First-principles data

When M'-lutetium tantalate (P2/c) is calculated with DFT (PBE), the hole mass (harmonic mean over directions) is 1.967 m_e.
We ran DFT (PBEsol) on hexagonal NiCu (P-6m2) and found that its mean Fermi velocity is 3.468 10⁵ m/s.
We ran PET-OMat-S+D3(BJ) (machine-learned potential) on trigonal Mo4SSe4Te3 (P3m1) and found that its elastic constant C44 is 16.80 GPa and its Poisson's ratio (Hill average) is 0.253.
When orthorhombic germanium difluoride (GeF2) (P2_12_12_1) is calculated with DFT-LDA, the mean electron effective mass is 1.20 m_e.
When marcasite iron disulfide (under biaxial strain of +2% in the (001) plane) is calculated with DFT-LDA, the energy relative to the unstrained cell is 11.85 meV/atom and the mean in-plane stress, positive in tension is 7.313 GPa.
We ran HSE06@PBE on Sn3GeO4 (P21) (-3% biaxial strain in the (010) plane) and found that its calculated smallest direct gap is 2.107 eV.
We ran rev-vdW-DF2 on tetragonal LiSbO2 (P4mm) (-1.6% uniaxial deformation along [110]) and found that its calculated smallest direct gap is 1.824 eV.
When trigonal Ge3C (P3m1) is calculated with r2SCAN+SOC (remark: doubtful), the density of states within about 0.2 eV of the Fermi level is 0.157 states/eV per atom and the mean Fermi velocity is 4.383 10⁵ m/s.